Within r²SCAN+rVV10, Rb2BaPaSe4 (space group P2/m) is found to have an occupied Pa 5f band center relative to the valence band maximum of -0.90 eV, a Se 4p electron count per atom (filled states) of 4.9 and an occupied Se 4p band center relative to the valence band maximum of -2.57 eV.